We ran TPSS on Hf2IrRhCo2Ga2 in P-4m2 and found that its magnetic moment is 0.25 μB per atom. We ran PBEsol on Mg1 Pb5 Se2 Te4 in P3m1, no. 156 and found that its density is 6.380 g/cm³, its mean distance to the nearest neighbour is 3.007 Å, its lattice constant a is 5.283 Å, its lattice constant c is 18.62 Å and its mean distance from the Pb site to its 4 nearest neighbours is 3.047 Å. We ran HSE06 on Ba1 Bi1 Cu1 S3 in P2_1/m, no. 11 (uniaxial strain ε = -0.75% along [010]) and found that its calculated band gap is 1.92 eV. We ran r²SCAN on Ba1 Fe1 La1 Mg2 in P4/mmm, no. 123 (ε_biax = -2% in the (001) plane) and found that its strain normal to the (001) plane is 0.773 %. When Cs3 F1 S1 in Pm-3m, no. 221 is calculated with G0W0+BSE, the median energy of the optical transitions is 6.717 eV. When Na3 Te4 V1 in P-43m, no. 215 (fixed Ag3VTe4 cell) is calculated with HSE06, the mean distance to the nearest neighbour is 2.605 Å and the mean distance from the Na site to its 4 nearest neighbours is 2.731 Å. When bismuth tungstate in C2/m, no. 12 (ε_biax = -2% in the (100) plane) is calculated with vdW-DF-C09, the calculated band gap is 1.91 eV. We ran r²SCAN on Li5 Sc4 Zr1 in P4/mmm, no. 123 and found that its volume is 20.8 Å³ per atom. We ran HSE06 on Ag3 Bi1 In1 Sn1 in R3, no. 146 (remark: doubtful: it includes the strain energy of another functional's geometry) and found that its formation energy is 0.06 eV per atom. We ran HISS on CS2 in P42/mnm and found that its calculated band gap is 4.10 eV. When Cr1 Fe4 Pt18 V1 in I4/mmm, no. 139 is calculated with PBEsol+DMFT (remark: not the ground state), the largest lasting moment of a d shell in the paramagnet is 3.523 μB and the largest instantaneous moment of a d shell is 3.760 μB. When Bi2 Ge2 S2 Te3 in R3m, no. 160 (ε_biax = +0.8% in the (0001) plane) is calculated with rev-vdW-DF2, the hole mass (harmonic mean over directions) is 0.446 m_e, the energy relative to the unstrained cell is 0.761 meV/atom and the mean in-plane stress, positive in tension is 0.568 GPa. We ran LDA on AuInO2 in R-3m (on the lattice of AgInO2) (remark: without LO-TO splitting) and found that its highest zone-center phonon is 627 cm⁻¹. We ran r²SCAN on Ca1 I4 Na2 in C2/m, no. 12 and found that its formation energy is -1.72 eV per atom. When TiSiC2 in P-4m2 is calculated with HSE06, the volume is 11.7 Å³ per atom. When GeIBr2 in C2/m (at 3 GPa) is calculated with G0W0+BSE, the binding energy of the lowest direct exciton is 0.639 eV, the energy of the lowest bright exciton is 3.554 eV and the refractive index at 589 nm with excitons is 2.184.